Task: estimate the r²SCAN+rVV10 result for the (102) face of nickel disulfide (C2/c, #15) (no spin).
Answer: E_vac − EF 5.2 eV

Task: estimate the PBE result for the (100) face of Sr₂IrAu (Fm3̄m, #225).
Answer: E_vac − EF 2.3 eV

Q: What does r2SCAN give for the (112) face of Ta₂Os (I4/mmm, #139)?
A: The E_vac − EF is 3.6 eV.

Q: What does r2SCAN give for the (112) surface of RhPtGe (Pnma)?
A: The E_vac − EF is 4.9 eV.